Calculated properties

HSE06 on r2SCAN geometries predicts that an O atom (bonded to 2 In and 1 Ga; 3.25 Å from the defect) at an O vacancy holding two H (charge +2; as one H on metal and a hydroxyl; the missing O was bonded to 2 In and 1 Zn; nearest metals In at 2.0 Å, In at 2.3 Å, Zn at 2.7 Å, Ga at 3.4 Å and Ga at 3.6 Å) in amorphous InGaZnO4 (a-InGaZnO4) (remark: such values missed their lab check; a learned potential made the glass; the structure isn't a minimum in HSE06) has a ¹⁷O quadrupolar coupling constant C_Q of 4.43 MHz.